Computed values

Within B3LYP-D4/C-PCM with 12 explicit outer waters, aqueous [Fe(C7H6N2)(H2O)5]³⁺ (octahedral, sextet, ligand bound by 1 ring N, protonated at ring N; ligand, in any protonation state: benzimidazole) is found to have a mean bond length from Fe to the ligand's ring N of 2.084 Å, a mean bond length from Fe to water of 2.042 Å, a number of hydrogen bonds donated to the outer waters of 10 and a number of hydrogen bonds accepted from the outer waters of 0.00.